## amorphous indium-zinc oxide (2:1 In:Zn), O atom (bonded to 3 In and 1 Zn; 2.90 Å from the defect) at an O vacancy holding one H (charge -1; as H on metal; the missing O was bonded to 3 In and 1 Zn; nearest metals In at 1.8 Å, In at 2.3 Å, Zn at 2.7 Å, In at 3.7 Å and In at 3.8 Å)
HSE06 on r2SCAN geometries results
remark: such values missed their lab check; a learned potential made the glass; it may ionize in a larger cell; metals trap two of the electrons, and in HSE06 such forms are almost never as stable as charge +1; the sign means little, as η is near 1
¹⁷O quadrupolar coupling constant C_Q: 1.42 MHz

## amorphous indium-gallium oxide (1:5 In:Ga), O atom (bonded to 3 Ga; 3.04 Å from the defect) at interstitial H (charge -1; as a hydroxyl; nearest metals Ga at 2.2 Å, In at 2.6 Å, Ga at 2.8 Å, Ga at 2.8 Å and Ga at 3.1 Å)
HSE06 on r2SCAN geometries results
remark: such values missed their lab check; a learned potential made the glass; metals trap two of the electrons, and in HSE06 such forms are almost never as stable as charge +1; includes a lasting rearrangement of the glass
¹⁷O quadrupolar coupling constant C_Q: 4.88 MHz

## amorphous gallium-zinc oxide (2:1 Ga:Zn), O atom (bonded to 3 Ga; 3.63 Å from the defect) at interstitial H (charge +1; as a hydroxyl; nearest metals Ga at 2.4 Å, Ga at 2.5 Å, Zn at 2.5 Å, Ga at 2.6 Å and Ga at 3.4 Å)
HSE06 on r2SCAN geometries results
remark: such values missed their lab check; a learned potential made the glass; includes a lasting rearrangement of the glass
¹⁷O quadrupolar coupling constant C_Q: 5.86 MHz

## non-crystalline In–Ga–Zn oxide with [In]:[Ga]:[Zn] = 3:2:1, O atom (bonded to 3 In and 1 Ga; 3.40 Å from the defect) at interstitial H (charge -1; as a hydroxyl; nearest metals Ga at 2.5 Å, Ga at 2.6 Å, Ga at 2.6 Å, In at 2.8 Å and In at 2.8 Å)
LAK on r2SCAN geometries results
remark: such values missed their lab check; a learned potential made the glass; it may ionize in a larger cell; metals trap two of the electrons, and in HSE06 such forms are almost never as stable as charge +1; includes a lasting rearrangement of the glass; the sign means little, as η is near 1
¹⁷O quadrupolar coupling constant C_Q: -2.02 MHz